Computed values

According to r2SCAN meta-GGA, Ti on Mo's site next to interstitial H in 2H-MoS2 (P63/mmc) (2H polytype, at the measured lattice, charge -1, atom: S with 1 H at 1.36 Å, 2 Mo at 2.38 Å and 1 Ti at 2.39 Å, 1.4 Å from the defect) has a ground-state Bader charge of S of -0.51 e and a S Bader charge variation ΔQ with respect to the perfect lattice of 0.11 e.

According to r²SCAN on r²SCAN+rVV10 geometries, a surface S atom (bonded to H and Zn; accepting an H bond from O, donating an H bond to S; 0.1 Å above the adsorbate-free surface's top heavy atom) beside reacted O3 (split into HO2 (with H from the slab, on S) and HOS (with SH from the slab, on Zn)) on zinc-blende ZnS(110), with one H2S for each top Zn, a third of them split into SH and H (coverage 0.82 per nm²) (remark: the surface is metastable, as it has a lower form; other products may be lower) has a Bader charge on S in the ground state of -0.51 e and a Bader charge of S with the core hole (hole charge included) of -0.32 e.